First-principles data

MgLa2MnC (P4/mmm), Ge substituting for C, 1 in 6
functional: HSE
remark: doubtful: it includes the strain energy of another functional's geometry
substitutional energy: -0.41 eV